Relaxed structures from a DFT study of these cases:
- B on Si's site with added H near the interface of SiO2 on Si(001) (model 2)
- B on Si's site near the interface of SiO2 on Si(001) (model 2)

They can include metastable forms and reference structures, such as a clean host or a free molecule. Learned potentials proposed many of the starting structures, and made any amorphous part.

A periodic cell (BH7O84Si166), relaxed in r2SCAN:
258
Lattice="12.1738 0 0 0 12.1738 0 0.0833 -0.0539 29.9199" pbc="T T T"
H 12.135 8.176 0.047
Si 9.069 6.94 0.186
Si 7.023 10.739 0.538
Si 4.123 5.252 0.662
O 7.858 7.924 0.659
Si 0.94 0.401 0.817
O 8.616 5.564 0.911
H 3.529 1.231 1.135
Si 10.065 3.002 1.085
O 3.904 6.806 1.057
Si 11.169 7.748 1.075
O 2.054 11.419 1.143
Si 4.916 1.758 1.221
Si 0.03 4.088 1.208
Si 10.913 11.637 1.257
Si 7.327 8.834 1.938
O 3.004 9.1 1.884
Si 6.154 0.05 2.212
Si 8.745 4.59 2.225
Si 1.143 2.332 2.293
Si 4.749 3.76 2.366
Si 3.56 7.65 2.413
Si 9.931 1.147 2.481
Si 12.065 6.064 2.45
Si 11.004 9.646 2.459
Si 2.525 10.562 2.455
Si 6.75 4.274 3.533
Si 5.602 8.001 3.514
Si 7.939 0.658 3.635
Si 9.044 9.184 3.618
Si 4.364 11.496 3.619
Si 2.968 3.006 3.678
Si 1.808 6.674 3.695
Si 10.286 5.46 3.814
Si 0.647 10.218 3.825
Si 11.658 1.811 3.873
Si 6.145 6.127 4.901
Si 3.692 1.165 4.978
Si 7.322 2.478 4.989
Si 2.406 4.84 5.05
Si 9.655 7.349 5.045
Si 4.955 9.716 5.024
Si 8.506 10.991 5.018
Si 0.063 12.104 5.128
Si 10.987 3.658 5.154
Si 1.239 8.427 5.167
Si 4.306 5.482 6.312
Si 1.909 0.563 6.42
Si 5.503 1.831 6.353
Si 9.128 3.036 6.423
Si 7.874 6.705 6.408
Si 11.519 7.888 6.435
Si 3.118 9.094 6.41
Si 6.723 10.36 6.413
Si 10.35 11.539 6.405
Si 0.632 4.272 6.485
Si 6.114 0.014 7.746
Si 4.9 3.662 7.72
Si 9.757 1.197 7.762
Si 1.268 2.401 7.772
Si 8.52 4.874 7.766
Si 12.163 6.09 7.82
Si 3.702 7.274 7.755
Si 7.303 8.533 7.779
Si 10.957 9.73 7.787
Si 2.498 10.922 7.784
Si 7.942 0.592 9.115
Si 11.604 1.78 9.12
Si 3.086 3.04 9.119
Si 6.708 4.253 9.129
Si 1.854 6.716 9.128
Si 5.49 7.92 9.146
Si 9.133 9.123 9.14
Si 0.636 10.337 9.128
Si 4.31 11.572 9.131
Si 10.339 5.462 9.156
Si 3.685 1.208 10.5
Si 7.31 2.397 10.473
Si 10.968 3.603 10.465
Si 2.468 4.876 10.464
Si 6.13 6.1 10.489
Si 9.757 7.313 10.502
Si 1.248 8.536 10.516
Si 4.896 9.761 10.508
Si 8.553 10.959 10.499
Si 0.034 12.143 10.526
Si 9.143 2.968 11.817
Si 0.625 4.252 11.791
Si 4.302 5.484 11.827
Si 1.877 0.571 11.886
Si 5.503 1.8 11.873
Si 7.945 6.729 11.869
Si 11.576 7.93 11.87
Si 3.067 9.182 11.879
Si 6.726 10.387 11.854
Si 10.377 11.52 11.898
Si 1.264 2.449 13.149
Si 8.55 4.823 13.113
Si 9.716 1.162 13.241
Si 4.929 3.661 13.191
Si 12.171 6.063 13.154
Si 3.718 7.332 13.158
Si 7.392 8.617 13.218
Si 11.003 9.719 13.327
Si 6.053 12.145 13.28
Si 2.449 10.945 13.354
Si 1.854 6.703 14.419
Si 11.616 1.81 14.471
Si 3.097 3.046 14.51
Si 6.777 4.277 14.535
Si 10.326 5.418 14.495
Si 5.558 7.988 14.5
Si 7.862 0.568 14.642
Si 9.167 9.176 14.719
Si 0.624 10.322 14.765
Si 4.282 11.507 14.757
Si 11.039 3.608 15.84
Si 2.618 4.964 15.764
Si 6.41 6.235 15.78
Si 7.389 2.493 15.941
Si 9.458 7.119 15.884
Si 12.149 0.116 15.995
Si 3.65 1.283 15.961
Si 1.208 8.331 15.984
Si 4.887 9.582 16.116
Si 8.504 11.011 16.157
O 7.917 6.665 16.431
Si 0.703 4.466 17.048
Si 4.343 6.016 17.046
Si 10.119 0.282 17.245
Si 5.477 2.07 17.237
Si 9.39 2.616 17.236
Si 11.546 7.274 17.159
Si 1.772 0.857 17.332
Si 3.269 8.205 17.291
Si 6.757 10.03 17.54
O 12.189 5.848 17.655
O 5.013 3.388 18.105
H 2.158 11.883 18.195
O 5.894 0.961 18.349
B 4.818 4.679 18.507
O 11.367 8.094 18.546
Si 1.311 2.84 18.617
O 9.194 3.347 18.72
O 2.991 8.53 18.882
Si 5.975 11.664 19.012
O 9.882 10.165 19.162
O 8.84 7.847 19.377
Si 7.315 8.478 19.359
Si 10.473 11.655 19.397
H 3.437 2.835 19.457
O 6.236 7.261 19.526
Si 10.244 8.649 19.541
O 12.195 2.76 19.622
O 2.558 3.182 19.626
O 4.501 11.328 19.609
O 5.049 4.958 19.812
O 12.033 11.643 19.882
Si 8.852 3.198 20.301
O 7.014 11.714 20.259
O 7.808 1.984 20.494
Si 2.91 8.287 20.481
O 9.606 0.094 20.625
Si 5.364 6.366 20.57
H 7.188 9.288 20.588
O 2.309 12.133 20.799
O 3.982 7.14 20.923
O 1.4 7.927 20.925
Si 8.077 0.479 21.019
O 8.168 4.514 20.956
O 10.938 8.679 20.99
Si 3.643 11.215 20.971
Si 11.771 2.694 21.182
O 10.164 2.851 21.183
O 3.281 9.666 21.228
Si 0.736 12.072 21.188
Si 12.163 7.909 21.719
O 0.165 1.296 21.765
O 11.681 6.373 21.772
O 6.206 5.948 21.897
O 0.154 3.858 22.14
O 4.542 11.694 22.218
Si 7.274 4.78 22.294
O 0.642 10.958 22.328
H 7.918 0.35 22.47
O 6.553 3.394 22.752
Si 11.991 5.247 22.875
O 0.09 8.604 23.19
O 8.19 5.235 23.559
Si 12.198 10.179 23.582
O 4.921 1.558 23.74
O 1.112 5.742 23.686
Si 4.567 -0.011 23.759
O 10.688 10.728 23.798
O 10.778 5.21 23.926
Si 6.068 2.622 24.095
O 3.108 11.883 24.402
Si 9.383 4.771 24.567
O 5.681 11.389 24.623
O 9.471 3.158 24.702
O 7.272 1.824 24.847
O 8.177 10.618 24.762
O 6.284 8.868 24.94
O 0.938 10.456 24.898
O 3.197 5.22 25.013
O 5.578 6.338 24.952
Si 9.694 11.082 25.025
O 5.441 3.729 25.077
O 9.623 0.525 25.221
Si 1.608 5.388 25.167
Si 6.697 10.377 25.341
Si 8.785 1.898 25.436
Si 4.704 5.087 25.496
Si 2.368 10.955 25.491
O 0.937 3.964 25.604
Si 6.026 7.587 25.873
O 3.306 9.694 25.878
O 9.197 5.461 26.029
O 1.229 6.615 26.162
O 10.273 10.177 26.231
O 2.906 2.447 26.49
Si 1.375 2.895 26.749
O 7.372 7.241 26.698
O 0.443 1.545 26.82
O 4.845 7.891 26.935
O 2.142 11.743 26.881
O 8.753 2.22 27.018
O 6.647 10.523 26.973
H 3.616 2.599 27.123
O 4.703 5.143 27.114
Si 8.272 6.015 27.241
Si 3.717 8.98 27.283
O 11.995 8.491 27.485
Si 1.066 7.416 27.564
Si 11.11 9.866 27.567
Si 0.893 0.218 27.669
O 7.292 4.803 27.717
O 11.995 11.198 27.846
O 2.404 8.275 27.909
O 5.43 2.9 28.066
O 1.192 3.67 28.14
Si 5.763 4.495 28.133
O 5.489 0.279 28.268
O 4.399 10.038 28.319
Si 5.816 10.851 28.356
O 9.283 0.144 28.493
Si 8.869 1.711 28.532
O 9.139 6.576 28.497
O 0.903 6.256 28.703
O 9.996 9.776 28.767
Si 5.856 1.663 29.038
O 1.272 0.728 29.163
O 7.45 1.804 29.295
Si 1.319 4.778 29.287
O 9.869 2.642 29.395
O 5.5 5.112 29.596
Si 9.388 11.088 29.585
O 2.884 4.744 29.761

A periodic cell (BH7O84Si166, charge -1, net moment 1 μB), relaxed in r2SCAN:
258
Lattice="12.1738 0 0 0 12.1738 0 0.0833 -0.0539 29.9199" pbc="T T T"
H 12.116 8.178 0.039
Si 9.063 6.94 0.193
Si 7.028 10.743 0.543
O 7.856 7.935 0.648
Si 4.112 5.25 0.657
Si 0.941 0.407 0.809
O 8.593 5.566 0.907
O 3.885 6.804 1.047
H 3.529 1.238 1.101
Si 10.06 3.009 1.077
Si 11.161 7.751 1.078
O 2.053 11.422 1.131
Si 4.918 1.759 1.21
Si 0.021 4.093 1.216
Si 10.916 11.642 1.248
Si 7.325 8.839 1.938
O 3 9.106 1.866
Si 6.151 0.054 2.212
Si 8.739 4.592 2.223
Si 1.143 2.334 2.288
Si 4.745 3.762 2.357
Si 3.554 7.657 2.405
Si 2.522 10.566 2.446
Si 9.927 1.153 2.468
Si 12.062 6.07 2.452
Si 11 9.654 2.453
Si 6.746 4.28 3.523
Si 5.597 8.009 3.501
Si 7.937 0.666 3.627
Si 9.039 9.191 3.612
Si 4.356 11.504 3.612
Si 2.967 3.009 3.671
Si 1.807 6.682 3.693
Si 10.276 5.468 3.807
Si 0.644 10.224 3.818
Si 11.652 1.817 3.865
Si 6.136 6.134 4.884
Si 3.686 1.173 4.97
Si 7.316 2.487 4.976
Si 2.404 4.846 5.041
Si 9.656 7.358 5.037
Si 4.948 9.721 5.01
Si 8.502 11 5.008
Si 10.977 3.667 5.145
Si 0.058 12.111 5.121
Si 1.232 8.436 5.164
Si 5.497 1.843 6.344
Si 4.301 5.494 6.302
Si 1.901 0.574 6.413
Si 9.119 3.046 6.415
Si 7.868 6.714 6.392
Si 11.514 7.895 6.435
Si 3.113 9.106 6.402
Si 6.715 10.372 6.398
Si 10.345 11.547 6.399
Si 0.625 4.281 6.475
Si 6.108 0.026 7.733
Si 4.893 3.675 7.712
Si 3.693 7.283 7.746
Si 9.749 1.209 7.751
Si 1.26 2.411 7.764
Si 8.515 4.887 7.756
Si 12.159 6.099 7.815
Si 7.294 8.544 7.761
Si 10.952 9.739 7.779
Si 2.49 10.934 7.773
Si 7.933 0.602 9.103
Si 11.591 1.796 9.111
Si 3.08 3.054 9.108
Si 6.702 4.269 9.118
Si 10.332 5.473 9.15
Si 1.848 6.73 9.121
Si 5.482 7.933 9.131
Si 9.121 9.135 9.123
Si 0.628 10.353 9.116
Si 4.304 11.589 9.116
Si 12.199 -0.015 10.512
Si 3.68 1.225 10.487
Si 7.308 2.412 10.457
Si 10.954 3.615 10.465
Si 2.46 4.888 10.455
Si 6.117 6.116 10.477
Si 9.741 7.33 10.489
Si 1.237 8.554 10.504
Si 4.888 9.777 10.486
Si 8.541 10.971 10.484
Si 9.13 2.978 11.82
Si 0.616 4.266 11.784
Si 4.29 5.502 11.817
Si 6.715 10.395 11.838
Si 1.868 0.591 11.869
Si 5.503 1.823 11.855
Si 7.933 6.739 11.861
Si 11.557 7.959 11.852
Si 3.057 9.209 11.859
Si 10.363 11.54 11.876
Si 1.266 2.463 13.142
Si 8.528 4.833 13.115
Si 12.138 6.087 13.122
Si 3.699 7.358 13.136
Si 9.713 1.167 13.239
Si 4.926 3.684 13.18
Si 7.374 8.624 13.209
Si 6.057 -0.008 13.251
Si 10.987 9.75 13.305
Si 2.441 10.972 13.335
Si 1.809 6.759 14.375
Si 11.618 1.821 14.464
Si 3.101 3.072 14.5
Si 10.311 5.426 14.483
Si 5.533 7.998 14.494
Si 7.86 0.556 14.636
Si 6.755 4.293 14.551
Si 9.162 9.181 14.697
Si 0.599 10.379 14.744
Si 4.284 11.557 14.716
Si 2.572 5.011 15.695
Si 11.034 3.615 15.829
Si 6.393 6.252 15.81
Si 7.379 2.482 15.919
Si 9.443 7.126 15.861
Si 1.144 8.391 15.943
Si 12.158 0.159 16.023
Si 3.674 1.313 15.953
Si 4.874 9.648 16.067
Si 8.496 10.988 16.158
O 7.903 6.691 16.441
Si 4.235 6.197 16.913
Si 0.7 4.502 17.011
Si 11.51 7.293 17.133
Si 9.377 2.612 17.195
Si 3.206 8.337 17.191
Si 10.108 0.274 17.259
Si 1.816 0.913 17.342
Si 5.517 2.02 17.261
Si 6.748 9.94 17.526
O 12.188 5.88 17.623
O 5.179 3.333 18.183
H 2.208 11.954 18.221
O 5.973 0.853 18.299
H 4.031 5.731 18.296
O 11.291 8.067 18.538
Si 1.576 2.984 18.565
O 9.176 3.382 18.659
O 2.985 8.538 18.822
Si 6.035 11.581 19.012
B 4.328 3.83 19.13
O 3.017 3.447 19.208
O 9.867 10.142 19.19
Si 7.191 8.275 19.31
O 6.239 6.931 19.402
O 8.773 7.826 19.443
Si 10.488 11.622 19.407
Si 10.188 8.615 19.557
O 4.559 11.287 19.626
O 0.526 2.929 19.808
O 12.064 11.615 19.854
O 4.85 4.677 20.075
Si 8.943 3.178 20.248
O 7.089 11.663 20.251
Si 2.934 8.239 20.413
O 7.922 1.949 20.477
Si 5.32 6.155 20.524
H 6.857 9.052 20.529
O 9.67 0.037 20.685
O 4.004 7.075 20.819
O 2.349 12.069 20.791
O 1.416 7.892 20.871
Si 8.135 0.441 21.022
O 10.352 2.828 20.956
O 8.284 4.458 20.995
O 10.926 8.604 20.989
Si 3.683 11.149 20.969
Si 11.938 2.704 21.203
O 3.321 9.596 21.201
Si 0.771 12.026 21.162
O 0.225 1.255 21.749
Si 12.187 7.857 21.682
O 6.239 5.874 21.849
O 11.738 6.306 21.753
O 4.562 11.625 22.233
O 0.141 3.79 22.325
Si 7.314 4.73 22.279
O 0.65 10.911 22.297
H 7.926 0.341 22.469
O 6.6 3.333 22.721
Si 11.996 5.243 22.93
O 0.116 8.56 23.154
O 8.177 5.207 23.576
Si 12.213 10.132 23.553
O 4.949 1.524 23.722
O 1.112 5.773 23.723
O 10.702 10.68 23.781
Si 4.585 12.13 23.761
O 10.76 5.274 23.953
Si 6.097 2.59 24.072
O 3.12 11.868 24.4
Si 9.381 4.767 24.579
O 5.694 11.373 24.645
O 9.504 3.15 24.682
O 7.301 1.808 24.84
O 8.193 10.608 24.756
O 5.585 6.333 24.935
O 6.303 8.855 24.948
O 0.953 10.423 24.868
O 5.464 3.717 25.031
O 3.216 5.194 24.991
Si 9.715 11.062 25.007
O 9.655 0.51 25.187
Si 1.635 5.391 25.186
Si 8.82 1.884 25.417
Si 6.719 10.363 25.352
Si 4.726 5.068 25.47
Si 2.37 10.936 25.48
O 0.951 3.97 25.613
Si 6.028 7.572 25.873
O 3.308 9.679 25.879
O 9.188 5.433 26.047
O 1.284 6.617 26.189
O 10.289 10.165 26.22
O 2.909 2.453 26.521
O 7.365 7.215 26.706
O 0.447 1.544 26.81
Si 1.373 2.898 26.762
O 4.842 7.876 26.929
O 2.132 11.732 26.862
O 8.793 2.208 26.997
O 6.679 10.508 26.981
O 4.722 5.126 27.085
H 3.616 2.609 27.156
Si 8.269 5.997 27.258
Si 3.726 8.977 27.287
O 12.01 8.493 27.481
Si 1.083 7.421 27.585
Si 11.115 9.862 27.566
Si 0.895 0.216 27.662
O 7.297 4.781 27.735
O 11.993 11.199 27.837
O 2.416 8.287 27.935
O 5.417 2.893 28.06
O 1.16 3.673 28.146
Si 5.76 4.485 28.132
O 5.508 0.275 28.249
O 4.42 10.037 28.308
Si 5.839 10.848 28.359
O 9.28 0.138 28.483
Si 8.883 1.709 28.518
O 9.141 6.571 28.501
O 0.901 6.261 28.716
O 9.996 9.774 28.757
Si 5.862 1.657 29.029
O 1.278 0.727 29.151
O 7.457 1.821 29.263
Si 1.307 4.777 29.298
O 9.883 2.639 29.38
O 5.484 5.119 29.581
Si 9.39 11.087 29.584
O 2.88 4.738 29.742

A periodic cell (BH7O84Si166, charge -1, net moment 1 μB), relaxed in r2SCAN:
258
Lattice="12.1738 0 0 0 12.1738 0 0.0833 -0.0539 29.9199" pbc="T T T"
H 12.119 8.168 0.032
Si 9.065 6.935 0.186
Si 7.025 10.739 0.536
O 7.859 7.93 0.645
Si 4.12 5.249 0.659
Si 0.94 0.402 0.814
O 8.599 5.559 0.899
O 3.897 6.803 1.048
H 3.525 1.237 1.104
Si 10.066 3.005 1.076
Si 11.165 7.744 1.073
O 2.054 11.417 1.13
Si 4.913 1.756 1.211
Si 0.03 4.088 1.205
Si 10.915 11.636 1.248
Si 7.328 8.833 1.935
O 3.004 9.1 1.866
Si 6.151 0.049 2.209
Si 8.744 4.589 2.22
Si 1.146 2.33 2.289
Si 4.748 3.758 2.36
Si 12.067 6.063 2.446
Si 3.56 7.652 2.407
Si 11.003 9.646 2.45
Si 2.524 10.56 2.446
Si 9.93 1.148 2.469
Si 6.752 4.271 3.524
Si 5.603 8.001 3.503
Si 7.94 0.657 3.626
Si 9.043 9.182 3.611
Si 4.36 11.496 3.613
Si 2.971 3.001 3.674
Si 1.812 6.674 3.691
Si 10.283 5.46 3.804
Si 0.647 10.215 3.817
Si 11.656 1.811 3.866
Si 6.142 6.125 4.886
Si 3.693 1.163 4.973
Si 7.322 2.477 4.978
Si 2.409 4.838 5.043
Si 9.662 7.348 5.038
Si 4.955 9.713 5.013
Si 8.508 10.99 5.009
Si 10.982 3.659 5.147
Si 0.063 12.103 5.122
Si 1.238 8.427 5.162
Si 5.504 1.829 6.348
Si 4.307 5.482 6.305
Si 1.909 0.561 6.415
Si 9.126 3.032 6.418
Si 7.876 6.7 6.395
Si 11.522 7.884 6.436
Si 3.119 9.094 6.402
Si 6.724 10.359 6.403
Si 10.352 11.535 6.402
Si 0.632 4.269 6.478
Si 6.117 0.011 7.74
Si 4.9 3.661 7.715
Si 3.701 7.271 7.749
Si 9.757 1.196 7.755
Si 1.268 2.397 7.766
Si 8.522 4.872 7.758
Si 12.168 6.088 7.817
Si 7.305 8.529 7.766
Si 10.961 9.727 7.783
Si 2.498 10.919 7.777
Si 7.944 0.586 9.11
Si 11.602 1.777 9.114
Si 3.087 3.037 9.113
Si 6.709 4.251 9.123
Si 10.341 5.458 9.149
Si 1.858 6.715 9.126
Si 5.491 7.918 9.135
Si 9.134 9.119 9.131
Si 0.638 10.335 9.123
Si 4.311 11.57 9.124
Si 3.686 1.205 10.494
Si 7.311 2.392 10.466
Si 10.968 3.6 10.461
Si 2.472 4.873 10.461
Si 6.128 6.099 10.481
Si 9.759 7.31 10.496
Si 1.25 8.536 10.513
Si 4.899 9.757 10.497
Si 8.554 10.954 10.493
Si 0.036 12.139 10.52
Si 9.143 2.964 11.812
Si 0.626 4.249 11.787
Si 4.304 5.48 11.823
Si 6.727 10.383 11.848
Si 1.877 0.568 11.88
Si 5.504 1.797 11.869
Si 7.945 6.728 11.861
Si 11.577 7.928 11.867
Si 3.071 9.181 11.873
Si 10.38 11.514 11.888
Si 1.27 2.446 13.144
Si 8.546 4.82 13.105
Si 12.17 6.061 13.147
Si 9.722 1.154 13.228
Si 4.932 3.66 13.191
Si 3.72 7.329 13.153
Si 7.392 8.613 13.214
Si 11.005 9.716 13.321
Si 2.455 10.945 13.348
Si 6.053 12.14 13.276
Si 1.855 6.701 14.414
Si 11.617 1.807 14.462
Si 3.099 3.046 14.51
Si 6.777 4.276 14.536
Si 10.319 5.421 14.485
Si 5.558 7.98 14.498
Si 7.872 0.557 14.628
Si 9.17 9.169 14.713
Si 0.628 10.32 14.756
Si 4.283 11.512 14.761
Si 11.026 3.607 15.826
Si 2.615 4.963 15.763
Si 6.403 6.231 15.788
Si 7.398 2.477 15.92
Si 9.453 7.114 15.881
Si 12.154 0.113 15.987
Si 3.661 1.294 15.97
Si 1.209 8.33 15.977
Si 4.885 9.579 16.109
Si 8.508 11.006 16.15
O 7.913 6.665 16.439
Si 0.683 4.478 17.022
Si 4.334 6.006 17.058
Si 11.539 7.28 17.146
Si 10.122 0.281 17.235
Si 5.503 2.078 17.235
Si 9.387 2.608 17.223
Si 1.773 0.864 17.324
Si 3.27 8.197 17.282
Si 6.756 10.028 17.532
O 12.178 5.853 17.654
O 5.144 3.424 18.088
H 2.154 11.906 18.21
O 5.907 0.964 18.352
B 4.822 4.667 18.522
O 11.368 8.104 18.536
Si 1.299 2.858 18.576
O 9.192 3.339 18.714
O 2.988 8.535 18.876
Si 5.981 11.665 19.005
O 9.886 10.174 19.173
O 2.617 3.34 19.436
O 8.844 7.853 19.38
Si 7.316 8.481 19.35
Si 10.48 11.664 19.387
O 6.245 7.256 19.52
Si 10.248 8.654 19.534
O 12.223 2.718 19.633
O 4.503 11.343 19.611
O 5.041 4.959 19.833
H 3.175 2.69 19.872
O 12.04 11.649 19.887
Si 8.849 3.2 20.291
O 7.02 11.713 20.257
O 7.807 1.988 20.507
Si 2.911 8.295 20.471
O 9.615 0.109 20.617
Si 5.367 6.371 20.567
H 7.181 9.285 20.584
O 2.316 0.002 20.809
O 8.168 4.518 20.948
O 3.997 7.167 20.928
O 1.407 7.915 20.925
Si 8.084 0.478 21.014
O 10.946 8.678 20.985
Si 3.64 11.227 20.965
Si 11.769 2.69 21.181
O 10.167 2.866 21.174
O 3.252 9.686 21.215
Si 0.736 12.081 21.191
Si 12.168 7.907 21.712
O 0.156 1.295 21.786
O 11.68 6.372 21.771
O 6.213 5.961 21.899
O 0.163 3.857 22.131
O 4.541 11.692 22.217
Si 7.276 4.788 22.286
O 0.661 10.957 22.323
H 7.93 0.339 22.465
O 6.552 3.404 22.747
Si 11.995 5.246 22.87
O 0.097 8.604 23.183
O 8.197 5.236 23.552
Si 12.209 10.179 23.574
O 4.927 1.56 23.728
O 1.117 5.741 23.679
Si 4.574 -0.01 23.756
O 10.698 10.732 23.786
O 10.784 5.205 23.923
Si 6.072 2.625 24.088
O 3.116 11.89 24.404
Si 9.386 4.769 24.562
O 5.691 11.392 24.615
O 9.475 3.155 24.691
O 8.184 10.614 24.749
O 7.275 1.825 24.837
O 5.586 6.336 24.947
O 6.288 8.868 24.93
O 0.947 10.458 24.891
O 3.204 5.225 24.999
Si 9.7 11.08 25.014
O 5.441 3.728 25.071
O 9.625 0.523 25.208
Si 1.615 5.39 25.161
Si 6.705 10.376 25.335
Si 8.788 1.896 25.429
Si 4.708 5.088 25.491
Si 2.374 10.956 25.489
O 0.948 3.963 25.594
Si 6.033 7.588 25.865
O 3.314 9.695 25.868
O 9.199 5.457 26.023
O 1.236 6.619 26.153
O 10.28 10.171 26.216
O 2.916 2.456 26.49
Si 1.381 2.898 26.746
O 7.381 7.243 26.685
O 0.454 1.544 26.805
O 4.852 7.892 26.926
O 2.148 11.742 26.88
O 8.758 2.219 27.008
O 6.656 10.52 26.963
H 3.623 2.601 27.128
O 4.701 5.144 27.107
Si 8.274 6.014 27.237
Si 3.725 8.984 27.276
O 12.002 8.495 27.472
Si 1.071 7.418 27.558
Si 11.112 9.867 27.559
Si 0.897 0.22 27.665
O 7.288 4.805 27.703
O 11.996 11.201 27.826
O 2.411 8.278 27.898
O 5.428 2.902 28.057
O 1.185 3.674 28.131
Si 5.76 4.496 28.129
O 5.502 0.283 28.248
O 4.408 10.043 28.306
Si 5.829 10.854 28.352
O 9.277 0.142 28.482
Si 8.873 1.711 28.525
O 9.141 6.572 28.491
O 0.907 6.257 28.692
O 9.996 9.779 28.752
Si 5.858 1.664 29.032
O 1.271 0.73 29.156
O 7.452 1.817 29.282
Si 1.318 4.778 29.285
O 9.88 2.64 29.38
O 5.499 5.115 29.588
Si 9.388 11.088 29.582
O 2.888 4.743 29.74
